Within r2SCAN, Y2PtAl8 (P4/mmm, no. 123) is found to have an imaginary part of the dielectric constant due to interband transitions at 0.5 eV of 29, an imaginary part of the dielectric constant due to interband transitions at 0.75 eV of 18, an imaginary part of the dielectric constant due to interband transitions at 1 eV of 21, an imaginary part of the dielectric constant due to interband transitions at 1.25 eV of 24, an imaginary part of the dielectric constant due to interband transitions at 1.5 eV of 26 and an imaginary part of the dielectric constant due to interband transitions at 2 eV of 24.
SrNiAl4Si2 (P4/mmm, no. 123) was studied in r2SCAN, where its imaginary part of the dielectric constant due to interband transitions at 0.5 eV equals 22, its imaginary part of the dielectric constant due to interband transitions at 0.75 eV equals 22, its imaginary part of the dielectric constant due to interband transitions at 1 eV equals 18, its imaginary part of the dielectric constant due to interband transitions at 1.25 eV equals 20, its imaginary part of the dielectric constant due to interband transitions at 1.5 eV equals 21 and its imaginary part of the dielectric constant due to interband transitions at 2 eV equals 23.
Within r2SCAN, Zn2Ga5Al2 (P-1) is found to have an imaginary part of the dielectric constant due to interband transitions at 0.5 eV of 182, an imaginary part of the dielectric constant due to interband transitions at 0.75 eV of 118, an imaginary part of the dielectric constant due to interband transitions at 1 eV of 82, an imaginary part of the dielectric constant due to interband transitions at 1.25 eV of 61, an imaginary part of the dielectric constant due to interband transitions at 1.5 eV of 49 and an imaginary part of the dielectric constant due to interband transitions at 2 eV of 33.
Within r2SCAN, La3Pt4In2Ge2 (P-3m1, no. 164) is found to have an imaginary part of the dielectric constant due to interband transitions at 0.5 eV of 45, an imaginary part of the dielectric constant due to interband transitions at 0.75 eV of 50, an imaginary part of the dielectric constant due to interband transitions at 1 eV of 50, an imaginary part of the dielectric constant due to interband transitions at 1.25 eV of 37, an imaginary part of the dielectric constant due to interband transitions at 1.5 eV of 21 and an imaginary part of the dielectric constant due to interband transitions at 2 eV of 13.